We ran r2SCAN and r2SCAN+rVV10 on ABBF in R3, #146 (remark: signs depend on the cell's orientation) and found that its r33^ion is -0.93 pm/V, its r22^ion is -0.63 pm/V, its r11^ion is 0.23 pm/V, its r51^ion is -0.45 pm/V, its r13^ion is 0.11 pm/V and its r41^ion is -0.15 pm/V.
When Be2TeS in I-42d, #122 is calculated with r2SCAN meta-GGA (remark: signs depend on the cell's orientation), the r63^ion is -0.80 pm/V and the r41^ion is -0.73 pm/V.
We ran r2SCAN meta-GGA on silver bismuth tungstate in I-4, #82 (remark: signs depend on the cell's orientation) and found that its r51^ion is 2.84 pm/V, its r41^ion is -2.89 pm/V, its r13^ion is 0.09 pm/V and its r63^ion is -0.13 pm/V.
We ran r2SCAN meta-GGA on CaB2C6 in Fmm2, #42 (remark: signs depend on the cell's orientation) and found that its r33^ion is 0.59 pm/V, its r51^ion is -2.22 pm/V, its r13^ion is -1.66 pm/V, its r23^ion is 0.20 pm/V and its r42^ion is 0.13 pm/V.
We ran r2SCAN and r2SCAN+rVV10 on InSbSe in Cm, #8 (remark: signs depend on the cell's orientation) and found that its r33^ion is -3.44 pm/V, its r51^ion is -4.76 pm/V, its r42^ion is -3.69 pm/V, its r21^ion is -3.73 pm/V, its r13^ion is -1.63 pm/V and its r23^ion is -2.62 pm/V.
We ran r2SCAN and r2SCAN+rVV10 on tungsten diselenide in P63mc, #186 (remark: signs depend on the cell's orientation) and found that its r33^ion is -0.01 pm/V, its r51^ion is 0.00 pm/V and its r13^ion is 0.00 pm/V.
We ran r2SCAN meta-GGA on Ca4BiAsO in I4mm (remark: signs depend on the cell's orientation) and found that its r13^ion is 1.32 pm/V, its r33^ion is 0.14 pm/V and its r51^ion is 0.12 pm/V.
When C5H8LiNO4 in P1, #1 is calculated with r2SCAN and r2SCAN+rVV10 (remark: signs depend on the cell's orientation), the r22^ion is 1.39 pm/V, the r32^ion is -1.17 pm/V, the r31^ion is -1.08 pm/V, the r63^ion is 0.74 pm/V, the r11^ion is 0.74 pm/V and the r21^ion is 0.39 pm/V.